low-density amorphous structure of InGaZnO4 at 5.53 grams per cubic centimetre, In atom (bonded to 6 O; to 5 O without the defect; 2.54 Å from the defect) at interstitial H (charge -1; as a hydroxyl; nearest metals In at 2.5 Å, Ga at 2.6 Å, In at 2.8 Å, In at 2.8 Å and Zn at 2.9 Å) by LAK on r²SCAN geometries (remark: such values missed their lab check, which had only other elements; a learned potential made the glass; it may ionize in a larger cell; metals trap two of the electrons, and in HSE06 such forms are almost never as stable as charge +1) => quadrupole coupling C_Q of ¹¹⁵In 224 MHz
amorphous indium gallium zinc oxide with an atomic ratio of In:Ga:Zn = 4:1:1, In atom (bonded to 5 O and 1 H; to 5 O without the defect; 2.04 Å from the defect) at interstitial H (charge -1; as H on metal; nearest metals In at 1.9 Å, Zn at 2.0 Å, In at 2.0 Å, Ga at 3.2 Å and In at 3.5 Å) by HSE06 on r²SCAN geometries (remark: such values missed their lab check, which had only other elements; a learned potential made the glass; usually not the lowest form at this charge) => quadrupole coupling C_Q of ¹¹⁵In 127 MHz
amorphous indium gallium zinc oxide with an atomic ratio of In:Ga:Zn = 10:1:1, In atom (bonded to 6 O; 3.98 Å from the defect) at interstitial H (charge -1; as H on metal; nearest metals In at 1.9 Å, In at 1.9 Å, In at 2.4 Å, Zn at 2.7 Å and In at 3.0 Å) by DFT-r2SCAN (remark: such values missed their lab check, which had only other elements; a learned potential made the glass; usually not the lowest form at this charge; the sign means little, as η is near 1) => quadrupole coupling C_Q of ¹¹⁵In -113 MHz, field-gradient asymmetry η 0.92
amorphous In-Ga-O with In:Ga = 3:1, In atom (bonded to 5 O at 2.04 to 2.22 Å), defect-free, quenched sample 1 by LAK on r²SCAN geometries (remark: such values missed their lab check, which had only other elements; a learned potential made the glass) => quadrupole coupling C_Q of ¹¹⁵In -202 MHz
amorphous indium gallium zinc oxide with an atomic ratio of In:Ga:Zn = 2:1:2, In atom (bonded to 5 O and 1 H; to 5 O without the defect; 1.96 Å from the defect) at interstitial H (charge -1; as H on metal; nearest metals In at 1.9 Å, In at 2.0 Å, Zn at 3.1 Å, Zn at 3.3 Å and Zn at 3.5 Å) by HSE06 on r²SCAN geometries (remark: such values missed their lab check, which had only other elements; a learned potential made the glass; usually not the lowest form at this charge; includes a lasting rearrangement of the glass) => quadrupole coupling C_Q of ¹¹⁵In 194 MHz
amorphous indium gallium zinc oxide with an atomic ratio of In:Ga:Zn = 1:1:2, In atom (bonded to 4 O; 3.83 Å from the defect) at interstitial H (charge -1; as a hydroxyl; nearest metals Zn at 2.3 Å, Zn at 2.4 Å, In at 2.5 Å, Zn at 2.8 Å and Zn at 3.1 Å) by HSE06 on r²SCAN geometries (remark: such values missed their lab check, which had only other elements; a learned potential made the glass; metals trap two of the electrons, and in HSE06 such forms are almost never as stable as charge +1; the sign means little, as η is near 1) => quadrupole coupling C_Q of ¹¹⁵In -344 MHz
amorphous indium gallium zinc oxide with an atomic ratio of In:Ga:Zn = 5:1:3, In atom (bonded to 6 O; 3.36 Å from the defect) at interstitial H (charge -1; as H on metal; nearest metals In at 1.8 Å, In at 2.1 Å, Zn at 2.3 Å, In at 3.2 Å and In at 3.3 Å) by DFT-r2SCAN (remark: such values missed their lab check, which had only other elements; a learned potential made the glass; usually not the lowest form at this charge; includes a lasting rearrangement of the glass) => quadrupole coupling C_Q of ¹¹⁵In 278 MHz, field-gradient asymmetry η 0.29
amorphous indium gallium zinc oxide with an atomic ratio of In:Ga:Zn = 1:2:1, In atom (neighbours O at 2.14, 2.27, 2.28, 2.33 and 2.33 Å; H at 1.79 and 2.40 Å; nearest metal Ga at 3.05 Å; 1.79 Å from the defect) at an O vacancy holding two H (charge 0; as two H on metals; the missing O was bonded to 1 In, 2 Ga and 1 Zn; nearest metals Zn at 1.9 Å, Ga at 2.0 Å, In at 2.2 Å, Ga at 3.0 Å and Ga at 3.2 Å) by DFT-r2SCAN (remark: such values missed their lab check, which had only other elements; a learned potential made the glass; includes a lasting rearrangement of the glass) => quadrupole coupling C_Q of ¹¹⁵In -363 MHz, field-gradient asymmetry η 0.62
amorphous indium gallium zinc oxide with an atomic ratio of In:Ga:Zn = 2:1:1, In atom (bonded to 6 O; 3.92 Å from the defect) at an O vacancy (charge 0; the missing O was bonded to 2 In, 1 Ga and 1 Zn; nearest metals Zn at 1.4 Å, In at 2.3 Å, In at 2.4 Å, Ga at 2.4 Å and Zn at 3.5 Å) by LAK on r²SCAN geometries (remark: such values missed their lab check, which had only other elements; a learned potential made the glass; it may ionize in a larger cell) => quadrupole coupling C_Q of ¹¹⁵In 343 MHz
amorphous In-Zn oxide (In:Zn = 5:1), In atom (bonded to 6 O; 3.09 Å from the defect) at interstitial H (charge +1; as a hydroxyl; nearest metals In at 2.5 Å, In at 2.7 Å, In at 2.8 Å, In at 2.8 Å and In at 2.9 Å) by DFT-r2SCAN (remark: such values missed their lab check, which had only other elements; a learned potential made the glass) => quadrupole coupling C_Q of ¹¹⁵In -178 MHz, field-gradient asymmetry η 0.69
amorphous indium gallium zinc oxide with an atomic ratio of In:Ga:Zn = 3:1:1, In atom (bonded to 5 O; 3.94 Å from the defect) at interstitial H (charge +1; as a hydroxyl; nearest metals Ga at 2.5 Å, Zn at 2.6 Å, In at 2.7 Å, In at 2.9 Å and In at 3.1 Å) by HSE06 on r²SCAN geometries (remark: such values missed their lab check, which had only other elements; a learned potential made the glass) => quadrupole coupling C_Q of ¹¹⁵In 162 MHz
amorphous form of In2O3, In atom (bonded to 5 O and 1 H; to 6 O without the defect; 2.06 Å from the defect) at an O vacancy holding one H (charge +1; as H on metal; the missing O was bonded to 4 In; nearest metals In at 1.9 Å, In at 2.2 Å, In at 2.3 Å, In at 2.5 Å and In at 3.7 Å) by LAK on r²SCAN geometries (remark: such values missed their lab check, which had only other elements; a learned potential made the glass) => quadrupole coupling C_Q of ¹¹⁵In 340 MHz
amorphous In-Zn-O with In:Zn = 1:5, In atom (bonded to 5 O; 2.88 Å from the defect) at an O vacancy holding two H (charge +2; as one H on metal and a hydroxyl; the missing O was bonded to 3 In; nearest metals In at 2.1 Å, In at 2.2 Å, In at 2.9 Å, Zn at 3.5 Å and In at 3.6 Å) by DFT-r2SCAN (remark: such values missed their lab check, which had only other elements; a learned potential made the glass) => quadrupole coupling C_Q of ¹¹⁵In 270 MHz, field-gradient asymmetry η 0.28
amorphous indium gallium zinc oxide with an atomic ratio of In:Ga:Zn = 1:3:2, In atom (neighbours O at 2.11, 2.12, 2.15 and 2.19 Å; H at 1.80 Å; nearest metal Zn at 3.00 Å; 1.8 Å from the defect) at interstitial H (charge -1; as H on metal; nearest metals In at 1.8 Å, Zn at 2.0 Å, In at 2.8 Å, Ga at 2.9 Å and Zn at 3.2 Å) by DFT-r2SCAN (remark: such values missed their lab check, which had only other elements; a learned potential made the glass; usually not the lowest form at this charge) => quadrupole coupling C_Q of ¹¹⁵In -79 MHz, field-gradient asymmetry η 0.80
amorphous In-Ga-O with In:Ga = 1:1, In atom (bonded to 5 O; 2.95 Å from the defect) at interstitial H (charge -1; as H on metal; nearest metals Ga at 1.6 Å, In at 1.9 Å, Ga at 2.7 Å, In at 2.9 Å and Ga at 3.0 Å) by DFT-r2SCAN (remark: such values missed their lab check, which had only other elements; a learned potential made the glass; usually not the lowest form at this charge) => quadrupole coupling C_Q of ¹¹⁵In -175 MHz, field-gradient asymmetry η 0.75
amorphous indium gallium zinc oxide with an atomic ratio of In:Ga:Zn = 3:1:2, In atom (bonded to 5 O; 3.62 Å from the defect) at interstitial H (charge +1; as a hydroxyl; nearest metals In at 2.5 Å, Zn at 2.5 Å, Zn at 2.5 Å, Ga at 2.7 Å and Ga at 3.0 Å) by HSE06 on r²SCAN geometries (remark: such values missed their lab check, which had only other elements; a learned potential made the glass) => quadrupole coupling C_Q of ¹¹⁵In -117 MHz
amorphous In-Ga oxide (In:Ga = 2:1), In atom (bonded to 6 O at 2.14 to 2.45 Å), defect-free, quenched sample 2 by HSE06 on r²SCAN geometries (remark: such values missed their lab check, which had only other elements; a learned potential made the glass; the sign means little, as η is near 1) => quadrupole coupling C_Q of ¹¹⁵In -186 MHz